{"formula": "orthorhombic In3Ni5Sn2", "sg": "Cmcm, orthorhombic", "xc": "PET-OMat-S (machine-learned potential)", "lowest Γ-point phonon frequency excluding acoustic modes (imaginary reported as negative) [cm-1]": 48.20}
{"formula": "tetragonal BeS5Zn4", "sg": "I-4m2, tetragonal", "xc": "PET-OMAD-S (machine-learned potential)", "lowest Γ-point phonon frequency excluding acoustic modes (imaginary reported as negative) [cm-1]": 72.18}
{"formula": "Ta4Nb3", "sg": "R-3m", "xc": "PBEsol", "lowest Γ-point phonon frequency excluding acoustic modes (imaginary reported as negative) [cm-1]": 79.93}
{"formula": "monoclinic Nb7Ta2", "sg": "C2/m, monoclinic", "xc": "PET-OMAD-S (machine-learned potential)", "lowest Γ-point phonon frequency excluding acoustic modes (imaginary reported as negative) [cm-1]": 76.83}
{"formula": "rhombohedral AgPd2Sn4", "sg": "R-3m, rhombohedral", "xc": "PBEsol", "lowest Γ-point phonon frequency excluding acoustic modes (imaginary reported as negative) [cm-1]": 46.31}
{"formula": "AgSnCrSe3", "sg": "Cmcm", "xc": "PBEsol", "lowest Γ-point phonon frequency excluding acoustic modes (imaginary reported as negative) [cm-1]": 35.06}
{"formula": "orthorhombic Rh5Ti6V", "sg": "Cmmm, orthorhombic", "xc": "PBEsol", "lowest Γ-point phonon frequency excluding acoustic modes (imaginary reported as negative) [cm-1]": 117.4}
{"formula": "tetragonal AgCu2Y3", "sg": "P4/mmm, tetragonal", "xc": "MACE-MPA-0 (machine-learned potential)", "lowest Γ-point phonon frequency excluding acoustic modes (imaginary reported as negative) [cm-1]": 63.55}
{"formula": "rhombohedral PdSeY2", "sg": "R-3m, rhombohedral", "xc": "PBEsol", "lowest Γ-point phonon frequency excluding acoustic modes (imaginary reported as negative) [cm-1]": 100.4}
{"formula": "rhombohedral Mg3Rh4Ti", "sg": "R-3m, rhombohedral", "xc": "PET-OMAD-S (machine-learned potential)", "lowest Γ-point phonon frequency excluding acoustic modes (imaginary reported as negative) [cm-1]": 116.8}
{"formula": "inverse Heusler CoFe2Ge", "xc": "PBEsol", "lowest Γ-point phonon frequency excluding acoustic modes (imaginary reported as negative) [cm-1]": 217.9}
{"formula": "tetragonal Mo2NiRu", "sg": "I4/mmm, tetragonal", "xc": "PBEsol", "lowest Γ-point phonon frequency excluding acoustic modes (imaginary reported as negative) [cm-1]": 169.9}
{"formula": "tetragonal Al3Mn4", "sg": "I4/mmm, tetragonal", "xc": "PBEsol", "lowest Γ-point phonon frequency excluding acoustic modes (imaginary reported as negative) [cm-1]": 143.9}
{"formula": "monoclinic Ag8Al3", "sg": "C2/m, monoclinic", "xc": "MACE-MPA-0 (machine-learned potential)", "lowest Γ-point phonon frequency excluding acoustic modes (imaginary reported as negative) [cm-1]": 42.33}
{"formula": "tetragonal HfMgSc", "sg": "P4/nmm, tetragonal", "xc": "PET-OMat-S (machine-learned potential)", "lowest Γ-point phonon frequency excluding acoustic modes (imaginary reported as negative) [cm-1]": 60.78}
{"formula": "tetragonal Ga4RhSc5", "sg": "P4/mmm, tetragonal", "xc": "PBEsol", "lowest Γ-point phonon frequency excluding acoustic modes (imaginary reported as negative) [cm-1]": 66.38}
{"formula": "orthorhombic Pd11V", "sg": "Cmmm, orthorhombic", "xc": "MEAM (force field)", "lowest Γ-point phonon frequency excluding acoustic modes (imaginary reported as negative) [cm-1]": 100.2}
{"formula": "tetragonal Au5Cu4", "sg": "I4/mmm, tetragonal", "xc": "PBEsol", "lowest Γ-point phonon frequency excluding acoustic modes (imaginary reported as negative) [cm-1]": 52.81}
{"formula": "rhombohedral Sc2Se3", "sg": "R-3m, rhombohedral", "xc": "rVV10", "lowest Γ-point phonon frequency excluding acoustic modes (imaginary reported as negative) [cm-1]": 61.15}
{"formula": "tetragonal C2CaRhRu", "sg": "I-4m2, tetragonal", "xc": "PBEsol", "lowest Γ-point phonon frequency excluding acoustic modes (imaginary reported as negative) [cm-1]": 79.47}
{"formula": "TaNb3Mo", "sg": "P-1", "xc": "MACE-MPA-0 (machine-learned potential)", "lowest Γ-point phonon frequency excluding acoustic modes (imaginary reported as negative) [cm-1]": 107.5}
{"formula": "ZrNiCuAl", "sg": "F-43m", "xc": "PBEsol", "lowest Γ-point phonon frequency excluding acoustic modes (imaginary reported as negative) [cm-1]": 121.2}
{"formula": "trigonal Ca3GaZn2", "sg": "P-3m1, trigonal", "xc": "PBEsol", "lowest Γ-point phonon frequency excluding acoustic modes (imaginary reported as negative) [cm-1]": 59.53}
{"formula": "rhombohedral AgS6V3", "sg": "R-3, rhombohedral", "xc": "r2SCAN", "lowest Γ-point phonon frequency excluding acoustic modes (imaginary reported as negative) [cm-1]": -54.15}
{"formula": "BaZnAl2", "sg": "R-3m", "xc": "PBEsol", "lowest Γ-point phonon frequency excluding acoustic modes (imaginary reported as negative) [cm-1]": 60.62}
{"formula": "monoclinic Al2In3N3P2", "sg": "Cm, monoclinic", "xc": "PET-MAD-S 1.6 (machine-learned potential)", "lowest Γ-point phonon frequency excluding acoustic modes (imaginary reported as negative) [cm-1]": 75.27}
{"formula": "monoclinic Mo3S9SeW2", "sg": "Cm, monoclinic", "xc": "PET-OMat-S+D3(BJ) (machine-learned potential)", "lowest Γ-point phonon frequency excluding acoustic modes (imaginary reported as negative) [cm-1]": 57.53}
{"formula": "tetragonal BiGaPt2Zr2", "sg": "I-42d, tetragonal", "xc": "PBEsol", "lowest Γ-point phonon frequency excluding acoustic modes (imaginary reported as negative) [cm-1]": 81.93}
{"formula": "hexagonal RuTi5", "sg": "P63/mmc, hexagonal", "xc": "PET-OMat-S (machine-learned potential)", "lowest Γ-point phonon frequency excluding acoustic modes (imaginary reported as negative) [cm-1]": 108.8}
{"formula": "monoclinic Cl3RbSn", "sg": "P21/m, monoclinic", "xc": "MACE-MPA-0+D3(BJ) (machine-learned potential)", "lowest Γ-point phonon frequency excluding acoustic modes (imaginary reported as negative) [cm-1]": 18.40}
{"formula": "ZnSnO3", "sg": "Pnc2", "xc": "MACE-MPA-0+D3(BJ) (machine-learned potential)", "lowest Γ-point phonon frequency excluding acoustic modes (imaginary reported as negative) [cm-1]": 93.52}
{"formula": "cubic MgRhZnZr", "sg": "F-43m, cubic", "xc": "MACE-MPA-0 (machine-learned potential)", "lowest Γ-point phonon frequency excluding acoustic modes (imaginary reported as negative) [cm-1]": 97.16}